{"compound": "GdPd4AgCd4", "space_group": "P4/m", "method": "r²SCAN", "volume [Å³/atom]": 18}
{"compound": "copper manganite", "space_group": "Imma", "method": "r²SCAN", "magnetization M [μB per atom]": 0.0}